Computed values

WPtS₃Se in P3m1, no. 156 by DFT (PBEsol) (remark: doubtful: it includes the strain energy of another functional's geometry) → heat of formation -0.44 eV/atom
hexagonal hafnium diboride by AM05+SOC → computed band gap 0.00 eV; vs measured: band gap = 0 eV (a metal, no gap)
K₃P (potassium phosphide) in P6/mmm, no. 191 by DFT-LDA → heat of formation -0.22 eV/atom
silver platinum gallium silicide (Ag₄Pt₂GaSi) in P-6m2, no. 187 by r²SCAN+rVV10+SOC → heat of formation -0.14 eV/atom
Y-Ag-In compound YAg₂In₄ in P4/mmm, no. 123, at the lattice parameters of ScAg₂In₄ by DFT-LDA → density of electronic states g(E) within roughly 0.2 eV on either side of the Fermi level 0.352 states/eV per atom
ordered Hf₀.₅Zr₀.₅Zn in P4/mmm, no. 123 by DFT-LDA → heat of formation -0.24 eV/atom
GaAlNAs in P3m1, no. 156, pressure: 9 GPa by DFT-LDA → density of electronic states g(E) within roughly 0.2 eV on either side of the Fermi level 0.134 states/eV per atom
perovskite gadolinium scandate by DFT (PBEsol) → lowest ω_opt(Γ) (< 0 if imaginary) 80.85 1/cm